Calculated properties

Formula; Space group; Method; Result
tungsten sulfoselenide; No. 58; DFT-r2SCAN; formation energy -0.76 eV/atom
RbCa23Zr3TaO32; No. 42; r2SCAN0; magnetic moment 0.00 μB/atom
Pb2Ti3O8 (lead titanium oxide); No. 55; DFT-HSE06; theoretical least direct gap 4.01 eV
CrTiN2; I41/amd; DFT-r2SCAN; formation energy -1.37 eV/atom